| crystal | system | theory | A_iso(¹³C) [MHz] | b(¹³C) (where A∥ = a + 2b) [MHz] | spin-up minus spin-down electron count in the atom's Voronoi cell [electrons] |
|---|---|---|---|---|---|
| 4H-silicon carbide | Ni substitutional on Si, 4H polytype, charge -2, spin 1, on the hexagonal site of Si, about C3v symmetry, nucleus: C with 4 Si at 1.87 to 1.90 Å, 4.77 Å from the atom with the most spin, mean of 6 alike | DD-PBE0 on HSE06 geometries | 4.60 | 0.89 | 0.014 |